Formula & Symmetry & Functional & Magnetic moment [Bohr magnetons per atom] \\
\hline
ThCN & C2/m, #12 & HSE06 & 0.00 \\
PdRb₂Br₅ & P4/mmm, #123 & HSEsol & 0.00 \\
AlCo₄Fe₃ & R-3m, #166 & r2SCAN & 1.87 \\
AgGaP2Se6 & P-31c & r2SCAN & 0.00 \\